formula & space group & method & result \\
\hline
antifluorite K₂O & - & the RPA on two polymorphs & random phase approximation correction to the energy above the starting structure 0.0 meV per atom; RPA relative energy (starting structure as zero) 0.0 meV per atom \\
coesite (SiO2) & C2/c & the RPA on two polymorphs & random phase approximation correction to the energy above the starting structure 0.0 meV per atom; RPA relative energy (starting structure as zero) 0.0 meV per atom; RPA lowering of the energy relative to the starting structure 0.0 meV per atom \\
beta-BeO & - & the RPA on two polymorphs & random phase approximation correction to the energy above the starting structure 0.0 meV per atom; RPA relative energy (starting structure as zero) 0.0 meV per atom; RPA lowering of the energy relative to the starting structure 0.0 meV per atom \\
rutile MgF₂ & - & the RPA on two polymorphs & random phase approximation correction to the energy above the starting structure 0.0 meV per atom; RPA relative energy (starting structure as zero) 0.0 meV per atom; RPA lowering of the energy relative to the starting structure 0.0 meV per atom \\
AlPO4 & P21 & the RPA on two polymorphs & random phase approximation correction to the energy above the starting structure 0.0 meV per atom; RPA relative energy (starting structure as zero) 0.0 meV per atom; RPA lowering of the energy relative to the starting structure 0.0 meV per atom \\